crystal  space group  case  method  remark  result
GaBNP  -  neutral Ga vacancy in a sheet, 32-atom supercell  HSE06 hybrid DFT  doubtful  electron affinity (EA) 5.6 eV
intermetallic CoNiCu2(11-20)  R-3m  4.9-Å-thick slab  r2SCAN meta-GGA  -  workfunction 4.4 eV